{"formula": "Li4NBr", "sg": "R-3m", "xc": "HSE06", "theoretical minimum direct band gap [eV]": 2.991}
{"formula": "PbSn3Hg4S4", "sg": "#156", "xc": "rev-vdW-DF2", "formation energy from the elements [eV/atom]": -0.31}
{"formula": "zincblende cadmium telluride", "sg": "#216", "case": "[110]–[001] shear strain: +0.75%", "experiment": "unstrained CdTe (zincblende, F-43m): band gap 1.56 eV (300 K)", "xc": "r²SCAN", "theoretical minimum direct band gap [eV]": 1.137}
{"formula": "HfZr3CN3", "sg": "#38", "xc": "PET-MAD-S 1.6 (machine-learned potential)", "volume [Å3/atom]": 12.3}
{"formula": "Ga5PAs2Sb2", "sg": "#160", "case": "fixed In5PAs2Sb2 cell", "xc": "HISS", "theoretical band gap [eV]": 0.00}
{"formula": "HfMgN2", "sg": "#141", "xc": "DD-RSH-CAM", "theoretical minimum direct band gap [eV]": 1.903}
{"formula": "BaAg2GeCl6", "sg": "#146", "xc": "B3PW91", "theoretical minimum direct band gap [eV]": 4.610}
{"formula": "SnNi", "sg": "#63", "xc": "PBEsol", "remark": "without LO-TO splitting", "highest phonon wavenumber at q = 0 (without LO–TO splitting) [cm^-1]": 236}
{"formula": "SnInYSrO6", "sg": "#146", "xc": "PBEsol", "formation energy from the elements [eV/atom]": -2.40}
{"formula": "BiHgAgF6", "sg": "#143", "xc": "r²SCAN", "shear modulus (VRH average) [GPa]": 23.81, "E_Hill [GPa]": 66.08, "single-crystal elastic constant C11 [GPa]": 136.2, "single-crystal elastic constant C12 [GPa]": 84.87, "single-crystal elastic constant C13 [GPa]": 79.35}
{"formula": "Mo2HfSi6", "sg": "#21", "xc": "r²SCAN", "volume [Å3/atom]": 14.2}
{"formula": "SrZn2GeP", "sg": "I4mm", "xc": "LDA", "density of electronic states g(E) within roughly 0.2 eV on either side of the Fermi level [states/eV per atom]": 0.216}
{"formula": "potassium thioantimonite (K3SbS3)", "sg": "#160", "xc": "r²SCAN", "remark": "doubtful", "hole conductivity effective mass (directional harmonic mean) [m0]": 4.664}
{"formula": "MgCdZn3O5", "sg": "Imm2", "xc": "HLE17", "hole conductivity effective mass (directional harmonic mean) [m0]": 1.004}
{"formula": "MoNi", "sg": "Pmma", "case": "+6.75% shear strain between [001] and [100]", "xc": "MVS", "density of electronic states g(E) within roughly 0.2 eV on either side of the Fermi level [states/eV per atom]": 0.883, "⟨vF⟩ [10⁵ m/s]": 3.301}
{"formula": "ZrSe2I2", "sg": "#12", "case": "+2% isotropic strain within the (001) plane", "xc": "rVV10", "remark": "without LO-TO splitting", "highest phonon wavenumber at q = 0 (without LO–TO splitting) [cm^-1]": 291}
{"formula": "Al5CuTi4", "sg": "#187", "xc": "MS-PBEl", "theoretical band gap [eV]": 0.00}
{"formula": "CuCs5O2Te", "sg": "#123", "xc": "r²SCAN+D3(BJ)-ATM", "frequency of the lowest Γ-point optical mode (negative values denote imaginary frequencies) [cm^-1]": 34.85}
{"formula": "Zn4Mg6AuCu", "sg": "#44", "xc": "r²SCAN", "volume [Å3/atom]": 17.0}
{"formula": "Ir4CaSrGe4", "sg": "#65", "case": "+1% isotropic strain within the (001) plane", "xc": "PET-OMat-S (machine-learned potential)", "volume [Å3/atom]": 19.2}
{"formula": "IrNb3", "sg": "#223", "xc": "WC", "density of electronic states g(E) within roughly 0.2 eV on either side of the Fermi level [states/eV per atom]": 0.693}
{"formula": "manganese aluminum (MnAl)", "sg": "#221", "case": "+2% isotropic strain within the (111) plane", "xc": "LDA", "volume [Å3/atom]": 12.3}
{"formula": "CaIr2Al3", "sg": "P4/mmm", "xc": "HSE06", "volume [Å3/atom]": 16.4}
{"formula": "VZr3C4", "sg": "#65", "xc": "PBEsol+DMFT", "largest screened d-shell local moment in the paramagnetic phase [μB]": 0.206, "largest unscreened (instantaneous) d-shell local moment [μB]": 1.737, "quasiparticle mass renormalisation": 1.123}
{"formula": "magnesium tetraphosphide (MgP4)", "sg": "#14", "case": "at 7.5 GPa", "xc": "PBEsol", "frequency of the lowest Γ-point optical mode (negative values denote imaginary frequencies) [cm^-1]": 114.5}
{"formula": "Cd4S2SeTe", "sg": "#115", "xc": "mTASK", "remark": "doubtful", "hole conductivity effective mass (directional harmonic mean) [m0]": 0.414}
{"formula": "CaZnVO4", "sg": "Imma", "xc": "SOGGA", "total magnetic moment per atom [μB/atom]": 0.14}
{"formula": "GaZnMg", "sg": "#216", "xc": "PET-OMAD-S (machine-learned potential)", "shear modulus (VRH average) [GPa]": 25.47, "E_Hill [GPa]": 66.49, "single-crystal elastic constant C11 [GPa]": 83.96, "single-crystal elastic constant C12 [GPa]": 43.42, "single-crystal elastic constant C44 [GPa]": 29.67, "Poisson's ratio (Voigt–Reuss–Hill average)": 0.305}
{"formula": "Pt2LaAs2", "sg": "#139", "xc": "r²SCAN", "density [g/cm^3]": 11.14, "average nearest-neighbour interatomic distance [Å]": 2.679, "unit cell dimension a [Å]": 4.595, "average La-site bond length (18 nearest neighbors) [Å]": 3.422}
{"formula": "FePdPt2", "sg": "P4/mmm", "case": "-0.75% uniaxial strain along [110]", "xc": "HSE06", "frequency of the lowest Γ-point optical mode (negative values denote imaginary frequencies) [cm^-1]": 112.0}
{"formula": "Cu2Ta", "sg": "#139", "xc": "TPSS", "remark": "doubtful: it includes the strain energy of another functional's geometry", "formation energy from the elements [eV/atom]": 0.12}
{"formula": "SrCaC2O6", "sg": "R-3", "xc": "HSE06", "theoretical band gap [eV]": 6.88}